## B₂PN (P4̄m2, tetragonal), substitutional S impurity at the P site, 25% S
BLYP results
theoretical widest band gap in the vicinity of the Fermi level: 0.893 eV
theoretical E_LUMO − E_HOMO: 0.000 eV

## hexagonal close-packed elemental ruthenium(101̄0), 11.8 Å film
LDA results
remark: doubtful: it includes the strain energy of another functional's geometry
surface energy: 3.54 J/m2

## Al6PAs4Sb (P3m1), neutral P-on-Sb antisite, 48-atom cell
LAK results
theoretical widest band gap in the vicinity of the Fermi level: 1.372 eV
theoretical E_LUMO − E_HOMO: 1.372 eV

## MgScGe2 (Amm2), Na substituting for Sc, 25% Na
SCAN results
density of states N(E) averaged over approximately EF ± 0.4 eV: 0.389 states/eV per atom